We ran SCAN on orthorhombic Ba₄YSbSe₈ (space group Cmmm) (remark: doubtful: it includes the strain energy of another functional's geometry) and found that its formation energy is -1.65 eV per atom.
We ran PET-MAD-S 1.6 (machine-learned potential) on rhombohedral ZnSiN₂ (space group R3m) and found that its Voigt–Reuss–Hill shear modulus is 99.13 GPa, its Hill-averaged Young's modulus is 252.6 GPa, its elastic constant C11 is 349.4 GPa, its elastic constant C12 is 114.2 GPa, its elastic constant C13 is 95.08 GPa and its elastic constant C33 is 368.9 GPa.